At the r²SCAN level, YHf2N3 (I4/mmm) shows a density of 10.91 g/cm³, a mean distance to the nearest neighbour of 2.244 Å, a lattice constant a of 3.278 Å, a lattice constant c of 13.82 Å and a mean distance from the Hf site to its 6 nearest neighbours of 2.298 Å. According to rev-vdW-DF2, Ca₂Ag₂STeF₂ (P4mm, #99) has a density of 5.469 g/cm³, a mean distance to the nearest neighbour of 2.555 Å, a lattice constant a of 4.026 Å, a lattice constant c of 9.244 Å and a mean distance from the Ag site to its 8 nearest neighbours of 2.823 Å. At the r2SCAN+D3(BJ) level, HfSnS4 (C2/m) shows a density of 5.162 g/cm³, a mean distance to the nearest neighbour of 2.542 Å, a lattice constant a of 13.35 Å, a lattice constant b of 3.630 Å, a lattice constant c of 6.360 Å and a β of the conventional cell of 117.4 °. According to r²SCAN, Ni₃In (I4/mmm, #139) (remark: doubtful: two programs disagree under PBEsol) has a density of 9.555 g/cm³. At the r2SCAN+rVV10 level, PSiF₇ (P1̄, #2) shows a density of 2.598 g/cm³, a mean distance to the nearest neighbour of 1.605 Å, a lattice constant a of 4.755 Å, a lattice constant b of 7.262 Å, a lattice constant c of 7.461 Å and a mean distance from the Si site to its 3 nearest neighbours of 1.787 Å. At the r²SCAN level, YPt₂Pb (P6₃/mmc, #194) shows a density of 13.51 g/cm³, a mean distance to the nearest neighbour of 2.865 Å, a lattice constant a of 4.639 Å, a lattice constant c of 9.048 Å and a mean distance from the Pb site to its 6 nearest neighbours of 2.811 Å. According to r²SCAN, HfAlN (P4/nmm, #129) has a density of 9.161 g/cm³, a mean distance to the nearest neighbour of 2.204 Å, a lattice constant a of 3.157 Å, a lattice constant c of 7.985 Å and a mean distance from the Al site to its first shell of neighbours of 2.193 Å. According to r²SCAN, V₅Mo₂ (I4/mmm, #139) has a density of 7.612 g/cm³, a mean distance to the nearest neighbour of 2.613 Å, a lattice constant a of 3.043 Å, a lattice constant c of 21.04 Å and a mean distance from the V site to its first shell of neighbours of 2.710 Å. At the r2SCAN+D3(BJ) level, C₁₈H₁₀F₂N₂S₄ (P1̄, #2) shows a density of 1.745 g/cm³, a mean distance to the nearest neighbour of 1.243 Å, a lattice constant a of 4.264 Å, a lattice constant b of 7.734 Å, a lattice constant c of 12.61 Å and a mean distance from the S site to its first shell of neighbours of 1.736 Å. According to r²SCAN, Li3NiH6 (C2/m) has a density of 1.817 g/cm³, a mean distance to the nearest neighbour of 1.671 Å, a lattice constant a of 7.790 Å, a lattice constant b of 4.491 Å, a lattice constant c of 5.172 Å and a β of the conventional cell of 120.2 °. According to HSE, Ca₄Ti₃O₁₀ (I4/mmm, #139) has a density of 3.846 g/cm³, a mean distance to the nearest neighbour of 2.048 Å, a lattice constant a of 3.841 Å, a lattice constant c of 27.15 Å and a mean distance from the Ti site to its 6 nearest neighbours of 1.925 Å. According to HSE, Ag₃AuHg₂O₈ (P1̄, #2) has a density of 9.626 g/cm³, a mean distance to the nearest neighbour of 2.049 Å, a lattice constant a of 5.984 Å, a lattice constant b of 5.998 Å, a lattice constant c of 6.560 Å and a mean distance from the Hg site to its 8 nearest neighbours of 2.523 Å.